DFT (LDA) predicts that Y6InGaN8 (C2/m) (-1.6% uniaxial strain along [010]) has a mean atomic volume of 13.1 Å^3/atom.